[r²SCAN] Ta4CP3 [Pm-3m]: density of states within about 0.4 eV of the Fermi level = 0.523 states/eV per atom
[r²SCAN] SnSi5 [P-3m1], B substituting for Si (site 4 of 5), 1 in 30: density of states within about 0.4 eV of the Fermi level = 0.068 states/eV per atom
[vdW-DF] YPb2VO6 [No. 38], (010) face, 6.2 Å thick film (remark: doubtful: it includes the strain energy of another functional's geometry): surface energy = 0.62 J/m2
[MACE-MPA-0 (machine-learned potential)] Sn2Si3CGe4 [No. 44], Al-on-Si substitution (site 3 of 3), 1 of 9 replaced: substitution energy = 0.04 eV
[PBE] rock-salt TiN [No. 225], (110) face, 7.4 Å thick film (remark: doubtful: it includes the strain energy of another functional's geometry): surface energy = 2.75 J/m2
[PBE] ZrRuO4 [No. 65], neutral vacant Ru site, 24-atom cell, μ_i = μ_i(pure element): formation energy = 3.82 eV
[PBE] CsTiBr3 [No. 194]: net magnetic moment = 0.30 μB/atom
[PBEsol+D3] MgCdGe2P4 [No. 82]: hole mass (harmonic mean over directions) = 0.246 m_e, shear modulus (Hill average) = 32.83 GPa, Young's modulus (Hill average) = 85.92 GPa, highest zone-centre vibration of the computed cell = 397.7 cm⁻¹, energy of mixing from CdGeP2 and MgGeP2 in the I-42d structure = -0.782 meV/atom, Poisson's ratio (Hill average) = 0.308